Within MACE-MPA-0 (machine-learned potential), a neutral Au-on-Ge antisite (site 2 of 3) in Ca2Ir3AuGe4 [P-4m2] (30-atom cell, from the pure elements) is found to have a defect formation energy of 1.25 eV.